First-principles data

compound  theory  Ec(ZnSe0.375Te0.625) - Ec(CdS) [eV]  Ev(CdS) - Ev(ZnSe0.375Te0.625) [eV]  calculated energy gap of CdS [eV]  calculated energy gap of ZnTe0.625Se0.375 [eV]
junction between CdS and ZnTe0.625Se0.375, (110) orientation, at the in-plane lattice constant of InP  HSE06 + SOC  0.937  -1.19  2.09  1.84